| Compound | Space group | Theory | Remark | Formation energy [eV/atom] |
|---|---|---|---|---|
| Au1 Ga1 S1 Te1 | P3m1 | SG4 | doubtful: it includes the strain energy of another functional's geometry | -0.02 |
| In2Al3AsSb4 | Cm | PET-OMat-S+D3(BJ) (machine-learned potential) | - | -0.09 |
| Cu1 Fe2 Pd1 Te8 | C2/m | DFT (PBEsol) | - | -0.17 |
| Ag6 Si2 Sr1 | P4/mmm | SCAN | doubtful: it includes the strain energy of another functional's geometry | -0.16 |